When a thin film exposing the (101) face of Ca5Ag4Zn (~7 Å thick ({510} of the parent cubic lattice)) is calculated with PBEsol, the unit cell dimension a is 3.655 Å, the b lattice parameter is 18.34 Å, the avg. NN distance rNN is 2.924 Å and the thickness t measured between outermost atomic centres is 5.997 Å.

We ran PET-MAD-S 1.6 (machine-learned potential) on a neutral zinc vacancy (next to 2 Rh and 8 Zn) in LaRhZn11 (space group No. 2) (26-atom cell, μi = μi(pure element)) and found that its defect formation energy is 1.29 eV.

We ran r2SCAN on Y substituting for Ca (site 2 of 2) in CaPd3Si2 (space group Imm2) (1 in 6) and found that its substitutional energy is -0.04 eV.

When a substitutional nickel impurity (site 1 of 3) in open-framework Si (Si24) (space group No. 63) (1/36 substitution) is calculated with HSE06 (remark: doubtful), the calculated maximum gap around the Fermi energy is 0.426 eV. In experiments on undoped Si (orthorhombic o-Si24 (CAS zeolite type), Cmcm), the band gap is 1.3 eV (quasidirect, approximate).